Computed values

α-cristobalite SiO2(101) with 4.9 Si-H per nm², O atom (in OH; bonded to H, and to Si of the surface) of reacted atomic O (turned into OH (with H from the slab, on Si)), at a coverage of 0.61/nm²; r2SCAN ΔSCF on r2SCAN+rVV10 geometries (remark: its lab check passed, but had no case like this; other products may be lower); O 1s binding energy (referenced to the vacuum level of the adsorbate-free surface, calibrated to one measured line): 538.56 eV; O 1s BE shift from the substrate signal: 0.84 eV; ΔBE_initial(O 1s) vs. substrate peak: 0.13 eV; O 1s final-state shift vs. the substrate line: 0.71 eV
hydroxylated monoclinic HfO2(-111) surface (2.3 terminal OH/nm², 2.3 bridging OH/nm²), surface O atom (bonded to 3 Hf, and to B of the adsorbate; 1.0 Å below the adsorbate-free surface's top heavy atom) beside intact adsorbed BF3, at a coverage of 0.76/nm²; r2SCAN ΔSCF on r2SCAN+rVV10 geometries (remark: its lab check passed, but had no case like this); O 1s binding energy (referenced to the vacuum level of the adsorbate-free surface, calibrated to one measured line): 536.69 eV; O 1s BE shift from the substrate signal: 1.48 eV; ΔBE_initial(O 1s) vs. substrate peak: 0.70 eV; O 1s final-state shift vs. the substrate line: 0.78 eV
a-Al2O3 functionalized with OH at 7.2 groups/nm², surface O atom (bonded to H and 2 Al; donating an H bond to I; 2.4 Å below the adsorbate-free surface's top heavy atom) beside reacted HI (split into I (with no bond to the surface) and H (on O)), at a coverage of 0.90/nm²; r2SCAN ΔSCF on r2SCAN+rVV10 geometries (remark: its lab check passed, but had no case like this; one small patch, and a learned potential made the glass; the surface is metastable, as it has a lower form; other products may be lower); O 1s binding energy (referenced to the vacuum level of the adsorbate-free surface, calibrated to one measured line): 537.98 eV; O 1s BE shift from the substrate signal: 1.95 eV; ΔBE_initial(O 1s) vs. substrate peak: 1.54 eV; O 1s final-state shift vs. the substrate line: 0.41 eV